First-principles data

With r²SCAN, we obtain for indium gallium aluminum antimonide (InGa2Al3Sb6) [C2, #5] (remark: doubtful: it includes the strain energy of another functional's geometry) a mixing energy relative to GaAlSb2 and InAlSb2 in the P-4m2 structure of 0.942 meV per atom.